DFT results

formula, space group, case, method, remark, result
sodium erbium chloride NaErCl₄, "P2/c, monoclinic", -, DFT-r2SCAN, -, crystallographic density D_x 3.42 g cm⁻³; energy relative to the most stable decomposition products -3 meV atom⁻¹
NiGe₈Si₅₆, "P4̄3m, cubic", no spin, DFT-r2SCAN, -, enthalpy of formation 0.02 eV/atom
intermetallic VAl, "Cmmm, orthorhombic", (1 0 0) surface plane, DFT-r2SCAN, -, E_surf 1.83 J/m²
PbBi2S4, R-3m, (0001) surface, r²SCAN+rVV10, -, valence band maximum below the vacuum level 6.58 eV
Li2CN2, I4/mmm, -, DFT-r2SCAN, -, net spin moment 0.00 μB per atom
lanthanum zinc oxide La₂ZnO₄, "Cmce, orthorhombic", -, DFT-r2SCAN, -, crystallographic density D_x 6.88 g cm⁻³; energy relative to the most stable decomposition products 57 meV atom⁻¹; atomization energy per atom 6.00 eV/atom
potassium sodium antimonide KNa₂Sb, "Fm3̄m, cubic", -, r²SCAN+rVV10, -, enthalpy of formation -0.59 eV/atom
Ba(C2H2O4)(C2O4)·2H2O, C2/c, -, DFT-r2SCAN, -, crystallographic density D_x 2.69 g cm⁻³; energy relative to the most stable decomposition products 57 meV atom⁻¹; atomization energy per atom 4.93 eV/atom
SnNb₂O₆ (tin niobate), "Pnma, orthorhombic", -, DFT-r2SCAN, -, net spin moment 0.00 μB per atom
silver zinc aluminum selenide AgZn₂AlSe₄, "I4̄, tetragonal", -, r²SCAN+rVV10, -, ⟨γ⟩_Wulff 0.57 J/m²; area fraction of the dominant facet family in the Wulff shape 72 %; equilibrium crystal shape (ECS) flatness 1.17; elongation of the Wulff shape 1; particle sphericity from the Wulff construction 0.92; energy of formation of a 5 nm nanocrystal -0.641 eV/atom
UC₅O₆N₂H₂, "C2/c, monoclinic", -, r²SCAN+rVV10, -, exfoliation energy 13.15 meV/Å^2
beta-NaFeO2-type magnesium silicon nitride, -, (1 0 0) surface plane, r²SCAN+rVV10, -, valence band maximum below the vacuum level 4.95 eV
silver indium vanadium oxide AgIn₁₂V₃O₂₈, "P1, triclinic", -, DFT-r2SCAN, -, G 64 GPa; Young modulus 168 GPa
barium copper ruthenium oxide Ba₁₂CuRu₃O₂₈, "P1, triclinic", -, DFT-r2SCAN, -, volume 15.8 Å³ per atom
Ho2ScSiSe2, Immm, -, DFT-r2SCAN, 4f moments left out, net spin moment 0.00 μB per atom
intermetallic ScCu₂, "I4/mmm, tetragonal", -, DFT-PBEsol, -, crystallographic density D_x 6.56 g cm⁻³; energy relative to the most stable decomposition products -10 meV atom⁻¹; DOS at the Fermi level 0.39 per eV per atom
intermetallic LaPd₂In₂, "P2₁/m, monoclinic", (0 1 0) surface plane, DFT-r2SCAN, -, work function φ 3.69 eV
magnesium gallium tin nitride MgGa₂SnN₄, "Pmn2₁, orthorhombic", neutral V_N, DFT-r2SCAN, unsure, vacancy-induced change in total magnetic moment 0.00 μB
Zn2Sn2As3N, C2, face: (1 1 0), "r²SCAN+rVV10, with faces that a learned potential relaxed and DFT didn't", -, energy of formation of a 5 nm nanocrystal based on surface slabs optimised with an ML potential instead of DFT 0.008 eV/atom
La4MgSi3O13, P63, -, DFT-HSE06, -, calculated VBM–CBM gap 6.35 eV
Ruddlesden–Popper Zr₂Ba₃O₇, -, -, r²SCAN+rVV10, -, volume 15.9 Å³ per atom
dysprosium cobalt silicide DyCoSi₂, "Cmcm, orthorhombic", -, DFT-r2SCAN, -, ΔE_H* (r2SCAN) -0.54 eV
Rb2AgIn7, P-4m2, (113) surface, DFT-r2SCAN, -, work function φ 3.27 eV
magnesium gallium tin arsenide MgGa₂SnAs₄, "I4̄2m, tetragonal", (1 0 2) surface plane, DFT-r2SCAN, -, r2SCAN molecular adsorption energy of H₂ -0.09 eV